With r²SCAN, we obtain for CoNbO4 (space group C2/m) a ρ of 5.10 g/cc, an energy relative to competing phases of 38 meV per atom and an atomization energy per atom of 5.95 eV/atom.
Calculations on Al4Y2Sr6O15 (space group C2) with r²SCAN yield a ρ of 4.50 g/cc, an energy relative to competing phases of -10 meV per atom and an atomization energy per atom of 6.16 eV/atom.
Calculations on Al2Cu2Se3S (space group C2) with r²SCAN yield a ρ of 4.50 g/cc, an energy relative to competing phases of 4 meV per atom and an atomization energy per atom of 3.99 eV/atom.
Calculations on Zr3C2Bi (space group P6_3/mmc) with r2SCAN+rVV10 yield a ρ of 8.39 g/cc, an energy relative to competing phases of -16 meV per atom, an atomization energy per atom of 6.85 eV/atom and a density of states at the Fermi level of 0.31 per eV per atom.
Calculations on Ag2ZnIn2S5 (space group Cm) with r²SCAN yield a ρ of 4.75 g/cc, an energy relative to competing phases of 21 meV per atom and an atomization energy per atom of 3.31 eV/atom.
Calculations on BaSbAs (space group P2_1/m) with r²SCAN yield a ρ of 5.60 g/cc, an energy relative to competing phases of -4 meV per atom, an atomization energy per atom of 3.42 eV/atom and a density of states at the Fermi level of 0.32 per eV per atom.
With rev-vdW-DF2, we obtain for Mg2Al2Se5 (space group P-3m1) a ρ of 3.91 g/cc and an energy relative to competing phases of 20 meV per atom.
Calculations on Ta3ZrC4 (space group I4/mmm) with r²SCAN yield a ρ of 12.30 g/cc, an energy relative to competing phases of 16 meV per atom, an atomization energy per atom of 8.25 eV/atom and a density of states at the Fermi level of 0.29 per eV per atom.